Simulation summary

| Compound | Space group | Method | Volume [Å³/atom] |
|---|---|---|---|
| TlSe-type InGaSe2 | - | HSE06 | 26 |
| SrPtO3 | Imma | HSEsol | 12 |
| MgZnSe2 | Pmc2_1 | PET-OMAD-S (machine-learned potential) | 24 |
| PbCdSeTe | P-4m2 | LDA | 35 |